DFT results

Crystal, Space group, System, Method, Remark, Result
MgCd3S4, P3m1, +3% uniaxial strain along [0001], PET-OMAD-S+D3(BJ) (machine-learned potential), -, "ΔE vs. the undeformed cell 4.085 meV atom⁻¹; σ (uniaxial, tension positive) 1.931 GPa"
ZrNi5, Cmmm, +1.6% uniaxial strain along [010], EAM (force field), -, "ΔE vs. the undeformed cell 0.858 meV atom⁻¹; σ (uniaxial, tension positive) 1.462 GPa"
wurtzite BeO, P63mc, +5.4% shear strain between [0001] and [1-100], DFT-r2SCAN, -, ΔE vs. the undeformed cell 9.173 meV atom⁻¹; shear stress 7.882 GPa
TiNbO4, I-4m2, -2% uniaxial strain along [001], SevenNet-0 (machine-learned potential), -, "ΔE vs. the undeformed cell 1.335 meV atom⁻¹; σ (uniaxial, tension positive) -1.676 GPa"
Cs2GeF2Cl4, I4/mmm, "+3% biaxial strain in the (001) plane, other dimensions held", DFT-r2SCAN, -, ΔE vs. the undeformed cell 3.205 meV atom⁻¹; avg. in-plane stress (+ = tension) 0.552 GPa
O1-NiO2, P-3m1, +0.8% uniaxial strain along [1-100], r2SCAN+D3(BJ), -, "ΔE vs. the undeformed cell 0.658 meV atom⁻¹; σ (uniaxial, tension positive) 2.797 GPa"
ZrPtSn, F-43m, +3% uniaxial strain along [001], DFT-r2SCAN, -, "ΔE vs. the undeformed cell 9.201 meV atom⁻¹; σ (uniaxial, tension positive) 4.513 GPa"
Mg2Cd2Hg2TeS5, C2, -3% uniaxial strain along [010], MACE-MPA-0 (machine-learned potential), -, "ΔE vs. the undeformed cell 1.491 meV atom⁻¹; σ (uniaxial, tension positive) -0.559 GPa"
chalcopyrite-type CuPN2, -, -2.4% uniaxial strain along [001], DFT-r2SCAN, -, "ΔE vs. the undeformed cell 3.689 meV atom⁻¹; σ (uniaxial, tension positive) -4.998 GPa"
layered LiNbO2, -, "+2% biaxial strain in the (10-10) plane, other dimensions held", DFT-PBEsol, -, ΔE vs. the undeformed cell 8.685 meV atom⁻¹; avg. in-plane stress (+ = tension) 7.036 GPa
Rb2TeO2F4, I4/m, -1.6% uniaxial strain along [001], DFT (LDA), -, "ΔE vs. the undeformed cell 1.395 meV atom⁻¹; σ (uniaxial, tension positive) -0.294 GPa"
AlGaN2, R3m, +1.6% biaxial strain in the (0001) plane, DFT-PBEsol, -, ΔE vs. the undeformed cell 7.834 meV atom⁻¹; avg. in-plane stress (+ = tension) 6.991 GPa
SiC, P42/mnm, -1% uniaxial strain along [100], r2SCAN+D4, -, "ΔE vs. the undeformed cell 1.221 meV atom⁻¹; σ (uniaxial, tension positive) -3.413 GPa"
8H-ZnS, P63mc, "+1.6% biaxial strain in the (11-20) plane, other dimensions held", MACE-MPA-0 (machine-learned potential), -, ΔE vs. the undeformed cell 5.086 meV atom⁻¹; avg. in-plane stress (+ = tension) 2.430 GPa
Ca2LaTaO6, R-3, "+1.6% biaxial strain in the (0001) plane, other dimensions held", DFT-PBEsol, -, ΔE vs. the undeformed cell 7.772 meV atom⁻¹; avg. in-plane stress (+ = tension) 5.233 GPa
NaAg4Br5, I4/mmm, -0.8% biaxial strain in the (001) plane, GFN1-xTB (tight binding), -, ΔE vs. the undeformed cell 0.821 meV atom⁻¹; avg. in-plane stress (+ = tension) -0.681 GPa
layered perovskite Sr2TiO4, -, +3.6% shear strain between [110] and [001], DFT-r2SCAN, -, ΔE vs. the undeformed cell 4.011 meV atom⁻¹; shear stress 2.628 GPa
InGa4P2As3, R3m, +2.4% biaxial strain in the (0001) plane, DFT-r2SCAN, -, ΔE vs. the undeformed cell 13.04 meV atom⁻¹; avg. in-plane stress (+ = tension) 3.654 GPa
GaAl2N3, I4/mmm, +1.6% biaxial strain in the (001) plane, PET-OMAD-S (machine-learned potential), -, ΔE vs. the undeformed cell 5.386 meV atom⁻¹; avg. in-plane stress (+ = tension) 5.978 GPa
TaPtGa, F-43m, -1% uniaxial strain along [110], DFT-PBEsol, -, "ΔE vs. the undeformed cell 1.271 meV atom⁻¹; σ (uniaxial, tension positive) -2.061 GPa"
InAlN2, I-42d, "-1.5% uniaxial strain along [001], other dimensions held", SevenNet-0 (machine-learned potential), -, "ΔE vs. the undeformed cell 1.930 meV atom⁻¹; σ (uniaxial, tension positive) -3.169 GPa"
spinel CdIn2O4, -, -1% uniaxial strain along [001], r2SCAN+D4, -, "ΔE vs. the undeformed cell 0.358 meV atom⁻¹; σ (uniaxial, tension positive) -0.818 GPa"
In2AlP2As, I-4m2, -0.8% biaxial strain in the (001) plane, DFT-PBEsol, -, ΔE vs. the undeformed cell 0.951 meV atom⁻¹; avg. in-plane stress (+ = tension) -0.770 GPa
orthorhombic ZrMo2O8, -, +1% uniaxial strain along [010], DFT-r2SCAN, -, "ΔE vs. the undeformed cell 0.227 meV atom⁻¹; σ (uniaxial, tension positive) 0.402 GPa"
Ru2RhNiAl4, Pmm2, -2% uniaxial strain along [100], vdW-DF2, -, "ΔE vs. the undeformed cell 4.216 meV atom⁻¹; σ (uniaxial, tension positive) -4.659 GPa"
SnSi7, I-42m, -3% biaxial strain in the (001) plane, MACE-MPA-0 (machine-learned potential), -, ΔE vs. the undeformed cell 14.62 meV atom⁻¹; avg. in-plane stress (+ = tension) -3.450 GPa
pyrite-type SiN2, -, -1% uniaxial strain along [111], N12, -, "ΔE vs. the undeformed cell 2.241 meV atom⁻¹; σ (uniaxial, tension positive) -8.891 GPa"
ZrSSe, P21/m, -0.75% biaxial strain in the (100) plane, rVV10, -, ΔE vs. the undeformed cell 1.199 meV atom⁻¹; avg. in-plane stress (+ = tension) -1.047 GPa
Ba2IrNiO6, Fm-3m, +2% biaxial strain in the (001) plane, DFT-r2SCAN, doubtful: two programs disagree under PBEsol, ΔE vs. the undeformed cell 6.799 meV atom⁻¹; avg. in-plane stress (+ = tension) 4.031 GPa
PbCd3S4, Cm, +3% biaxial strain in the (100) plane, DFT-r2SCAN, -, ΔE vs. the undeformed cell 10.09 meV atom⁻¹; avg. in-plane stress (+ = tension) 1.947 GPa
Hg4Se3S, Amm2, -1.5% uniaxial strain along [010], AM05, -, "ΔE vs. the undeformed cell 0.672 meV atom⁻¹; σ (uniaxial, tension positive) -0.494 GPa"
In3AlP3As, Amm2, "+2.4% biaxial strain in the (010) plane, other dimensions held", SCAN+rVV10, -, ΔE vs. the undeformed cell 13.04 meV atom⁻¹; avg. in-plane stress (+ = tension) 3.820 GPa